Simulation summary

CrZn4, (110) film, about 13 Å thick ({210} on the underlying cubic axes) / r2SCAN / work function φ: 4.05 eV
Ge2SSe, neutral Ge-on-Se antisite in a sheet, 32-atom cell, from the pure elements / PBEsol / E_form: 2.25 eV
MoCrPt14 (P4/mmm), neutral chromium antisite on the platinum site (site 3 of 5), 32-atom cell / optB86b-vdW / density of states N(E) averaged over approximately EF ± 0.4 eV: 1.125 states/eV per atom / spin polarization around the Fermi energy: 20.96 % / net spin magnetization integrated over the cell: 6.41 μB / highest spin magnetic moment among all atomic sites: 2.615 μB
YCoAl2, (001) film, about 14 Å thick, with Ga for the outermost Al / BEEF-vdW / work function φ: 4.35 eV
pyrite-type GeN2, niobium replacing germanium, 1 in 16 / r²SCAN+D3(BJ)-ATM / net spin magnetization integrated over the cell: 1 μB / highest spin magnetic moment among all atomic sites: 0.546 μB
Fe4NiAl5 (P4/mmm), (110) surface, 6.1 Å film / PBEsol / surface energy γ: 2.31 J m-2
YRh4Ge2 (P42/mnm), (001) surface, 9.6 Å film / HISS (remark: doubtful: it includes the strain energy of another functional's geometry) / surface energy γ: 2.17 J m-2
CoGaSn (F-43m), aluminum replacing gallium, 1 in 8 / PET-MAD-S 1.6 (machine-learned potential) / energy of substitution: -0.36 eV